Calculated properties

scandium indium aluminum nitride ScInAl₂N₄ [C2/m, #12], biaxially strained by +1.6% in the (100) plane by r2SCAN meta-GGA => E(ε) − E(0) 8.409 meV/atom, average of the two in-plane principal stresses (tension taken as positive) 8.379 GPa
wurtzite InP [P63mc], +0.5% uniaxial strain along [1-100] by GFN1-xTB (tight binding) => E(ε) − E(0) 0.148 meV/atom, uniaxial normal stress (compression negative) 0.359 GPa
delafossite PdCoO2 [R-3m], +1% uniaxial strain along [0001] by DFT (PBEsol) => E(ε) − E(0) 1.424 meV/atom, uniaxial normal stress (compression negative) 4.619 GPa
thortveitite (Sc₂Si₂O₇) [C2/m, #12], +1% strain along the [001] axis, no transverse cell relaxation by MACE-MPA-0+D3(BJ) (machine-learned potential) => E(ε) − E(0) 0.874 meV/atom, uniaxial normal stress (compression negative) 2.384 GPa
3C-SiC [F-43m], +0.75% shear strain between [110] and [001] by DFT (PBEsol) => E(ε) − E(0) 0.443 meV/atom, τ_shear 1.828 GPa
Ag₃AuTeSe [R3, #146], +1.6% (0001) biaxial strain, out-of-plane dimension fixed by PET-MAD-S 1.6 (machine-learned potential) => E(ε) − E(0) 2.935 meV/atom, average of the two in-plane principal stresses (tension taken as positive) 1.156 GPa
rubidium sodium phosphide Rb₂NaP [P6₃/mmc, #194], biaxially strained by -1.5% in the (0001) plane by r2SCAN meta-GGA => E(ε) − E(0) 1.768 meV/atom, average of the two in-plane principal stresses (tension taken as positive) -0.565 GPa
B₂NP [Pmn2₁, #31], under +1.8% shear between [100] and [010] by DFT-LDA => E(ε) − E(0) 1.831 meV/atom, τ_shear 3.871 GPa
indium gallium aluminum phosphide In₂GaAlP₄ [Pm, #6], -1% uniaxial deformation along [010] by DFT (PBEsol) => E(ε) − E(0) 0.746 meV/atom, uniaxial normal stress (compression negative) -1.053 GPa
cubic Cu₃N, +2.25% (001) biaxial strain, out-of-plane dimension fixed by r2SCAN meta-GGA => E(ε) − E(0) 12.95 meV/atom, average of the two in-plane principal stresses (tension taken as positive) 6.368 GPa
LaH2I [P-3m1], +3.6% shear strain between [11-20] and [0001] by DFT-LDA => E(ε) − E(0) 0.658 meV/atom, τ_shear 0.290 GPa
La3Tl3S3TeSe2 [Cm], +5.4% shear strain between [100] and [010] by r2SCAN meta-GGA => E(ε) − E(0) 6.742 meV/atom, τ_shear 1.250 GPa